With LAK, we obtain for Cd2InLiSeTe3 (Cm) (remark: doubtful: it includes the strain energy of another functional's geometry) an E_form of -0.75 eV atom⁻¹. With SG4, we obtain for TlPO4 (I-4) (remark: without LO-TO splitting) a top zone-centre optical mode of 973 cm⁻¹. With HSE06, we obtain for As2BaGeO8 (C2/m) a calculated smallest valence-to-conduction band gap at the same k-point of 5.241 eV. Calculations on AlNbPt2 (P4/mmm) with PBEsol yield a direction-averaged ρλ of 8.778 10⁻¹⁶ Ω m², a (ρλ)_ab of 7.816 10⁻¹⁶ Ω m², a c-axis resistivity–mean free path product of 11.65 10⁻¹⁶ Ω m², a ν_VRH of 0.341, a longitudinal wave velocity of the polycrystalline aggregate of 4.900 km s⁻¹ and a S-wave velocity of the polycrystalline material of 2.408 km s⁻¹. Calculations on CaHgNaSb (F-43m) with PBEsol yield a single-crystal elastic constant C44 of 22.76 GPa, a ν_VRH of 0.222, a longitudinal wave velocity of the polycrystalline aggregate of 3.327 km s⁻¹, a S-wave velocity of the polycrystalline material of 1.988 km s⁻¹ and a θ_D from elastic constants of 220.8 K. With PBEsol, we obtain for MnNi7 (Fm-3m) a net magnetic moment μ of 0.97 μB/atom. With PBEsol+D3(BJ), we obtain for Cd2Hg2S3Te (Pc) a direction-averaged hole mass m_h (harmonic mean) of 0.136 m_0 and a Hg4S3Te–Cd4S3Te mixing energy (Pmn21 endmembers as reference) of 3.944 meV per atom. Calculations on CoNiPd (Imm2) with r2SCAN yield a density of 10.14 g/cm³, a mean distance to the closest neighbouring atom of 2.523 Å, a unit-cell parameter a of 2.601 Å, a cell length b of 3.589 Å, a c-axis lattice parameter of 7.862 Å and a mean distance d_avg of the 12 nearest atoms from the Pd site of 2.598 Å.